La4Y2O9 [C2/m]; PBE; shortest distance from La to its first shell of neighbours: 2.348 Å; longest distance from La to its first shell of neighbours: 2.688 Å